Simulation summary

Compound  Symmetry  System  Theory  Remark  ΔE_sub [eV]
TiSnS2Te2  P3m1, #156  Bi(Sn), 1 in 4  r2SCAN+D3(BJ)  -  0.5
kyanite (Al2SiO5)  P-1  Ge substituting for Al (site 3 of 4), 1 in 8  PBEsol+D3  doubtful: it includes the strain energy of another functional's geometry  6.2